compound; space group; system; theory; remark; (0/-1) defect level above the top of the valence band [eV]; pressure dependence of the (0/-1) level above EV, d(ET − EV)/dP [meV/GPa]; ∂(E_CBM − ε(0/-1))/∂P [meV/GPa]
rutile SnO2; P42/mnm; Fe on Sn's site, in its lowest form at each charge; DFT-r2SCAN; not checked against measurements; 0.77; 22; 32